Simulation summary

r2SCAN meta-GGA gives substitutional Cd on the Al site (Cd(Al)) in AlSnO₃ (space group P3̄1m) (1 in 6) (remark: doubtful) a substitution energy of 8.18 eV. r2SCAN meta-GGA gives Mo substituting for Sb in KB2SbO6 (space group R-3) (1 in 4) (remark: doubtful: two programs disagree under PBEsol) a substitution energy of -1.07 eV. BEEF-vdW predicts that substitutional Mo on the Nb site (Mo(Nb)) (site 1 of 6) in ordered NbAs₀.₂₅P₀.₇₅ (space group Pmm2) (1 in 16) has a substitution energy of 0.73 eV. HSE06 hybrid DFT gives substitutional S on the Te site (S(Te)) (8-fold site) in Y₇Co₂Te₂ (space group Imm2) (1 in 6) a substitution energy of -0.51 eV. DFT (PBEsol) predicts that P substituting for Se (10-fold site) in Sr2Bi2O2Se3 (space group C2/m) (1 in 9) has a substitution energy of 1.92 eV. r²SCAN+D3(BJ) predicts that substitutional F on the O site (F(O)) (next to 3 Mg and 1 Zn) in ordered Mg₀.₅Zn₀.₅O (space group Pmc2₁) (1 in 16) has a substitution energy of 0.80 eV. r2SCAN meta-GGA gives substitutional Co on the Ir site (Co(Ir)) in Ca₃Ir₄Si₄ (space group I4̄2m) (1 in 12) a substitution energy of 1.21 eV. r²SCAN+D3(BJ) gives substitutional In on the Mg site (In(Mg)) in chalcopyrite MgGeP₂ (1 in 10) a substitution energy of 1.79 eV. r2SCAN meta-GGA gives substitutional C on the Ge site (C(Ge)) (site 5 of 5) in Sn₃Ge₅Si₄ (space group Cm) (1 in 15) (remark: doubtful) a substitution energy of 1.98 eV. TM predicts that substitutional Ga on the Ge site (Ga(Ge)) in GeSi₂ (space group P6₃/mmc) (1 in 12) (remark: doubtful: it includes the strain energy of another functional's geometry) has a substitution energy of 0.30 eV. MACE-MPA-0 (machine-learned potential) predicts that substitutional Au on the Pd site (Au(Pd)) (next to 8 Pd and 4 Sn) in Pd₂AgSn (space group P4/mmm) (1 in 16) has a substitution energy of 0.62 eV. HSE06 hybrid DFT predicts that B substituting for S in a sheet of CoTeS (1 in 12) has a substitution energy of 2.66 eV. DFT-LDA predicts that substitutional As on the Sb site (As(Sb)) in CdSb₂O₆ (space group P3̄1m) (1 in 6) (remark: doubtful: it includes the strain energy of another functional's geometry) has a substitution energy of 0.85 eV. SevenNet-l3i5 (machine-learned potential) gives substitutional I on the Te site (I(Te)) in Zr₆RuTe₂ (space group P31m) (1 in 6) a substitution energy of 1.28 eV. PET-MAD-S 1.6 (machine-learned potential) gives Li substituting for Cu (site 1 of 3) in Pt3Cu5 (space group Cmmm) (1 in 20) a substitution energy of -0.43 eV. r2SCAN meta-GGA gives O substituting for N (site 7 of 8) in InGa7N8 (space group Pm) (1 in 16) a substitution energy of -0.80 eV. WC predicts that substitutional H on the O site (H(O)) in KTlO₂ (space group R3̄m) (1 in 26) (remark: doubtful: it includes the strain energy of another functional's geometry) has a substitution energy of 2.86 eV. optB88-vdW predicts that substitutional Sb on the Ge site (Sb(Ge)) (6-fold site) in BaGe₇P₁₂ (space group R3̄) (1 in 14) (remark: doubtful: it includes the strain energy of another functional's geometry) has a substitution energy of 0.71 eV. DFT (PBEsol) gives substitutional Cr on the Mo site (Cr(Mo)) in A15 Mo₃Sn (space group Pm3̄n) (1 in 24) a substitution energy of 0.45 eV. PET-OMat-S (machine-learned potential) predicts that substitutional Cd on the Ag site (Cd(Ag)) in YRhAuAg (space group Pmmm) (1 in 8) has a substitution energy of 0.17 eV. DFT (PBEsol) predicts that Al substituting for In (site 1 of 2) in In2SnS5 (space group P1) (1 in 8) has a substitution energy of -1.21 eV. MACE-MPA-0+D3(BJ) (machine-learned potential) gives substitutional N on the O site (N(O)) in inverse perovskite Ba₃SiO (1 in 8) a substitution energy of 4.17 eV. r²SCAN+D3(BJ)-ATM predicts that P substituting for Se (5-fold site) in BaSe3 (space group Cmcm) (1 in 24) (remark: doubtful: it includes the strain energy of another functional's geometry) has a substitution energy of 1.67 eV. r²SCAN+SOC gives substitutional In on the Sn site (In(Sn)) in Rh₇Sn (space group Fm3̄m) (1 in 4) (remark: doubtful) a substitution energy of 0.20 eV. r2SCAN meta-GGA predicts that substitutional O on the N site (O(N)) in UN₂ (space group Fm3̄m) (1 in 32) (remark: doubtful) has a substitution energy of -3.14 eV. r²SCAN+rVV10 gives substitutional Ni on the Cu site (Ni(Cu)) in Ag₂CuAl₂ (space group R3m) (1 in 7) a substitution energy of -0.15 eV. HSE06 hybrid DFT predicts that substitutional Ca on the La site (Ca(La)) in La₂Ni₂GeAs (space group P6̄m2) (1 in 8) (remark: doubtful: it includes the strain energy of another functional's geometry) has a substitution energy of 1.05 eV. r²SCAN+SOC gives substitutional Si on the As site (Si(As)) in ScPd₄As₂ (space group P4₂/mnm) (1 in 8) a substitution energy of -0.58 eV. DFT-LDA gives Pb substituting for Pt in PtIn2 (space group Fm-3m) (1 in 8) (remark: doubtful: it includes the strain energy of another functional's geometry) a substitution energy of 1.85 eV. r²SCAN+SOC predicts that Cd substituting for Ga (site 3 of 3) in Ga3Al5P5As3 (space group Cm) (1 in 6) has a substitution energy of 1.53 eV. SG4 gives substitutional Zn on the In site (Zn(In)) (site 1 of 2) in Pd₁₂In₃Sn (space group P4/mmm) (1 in 6) a substitution energy of 0.73 eV. DFT-LDA predicts that substitutional Pt on the Ga site (Pt(Ga)) in wolframite-type GaTaO₄ (1 in 4) (remark: doubtful: it includes the strain energy of another functional's geometry) has a substitution energy of 5.09 eV.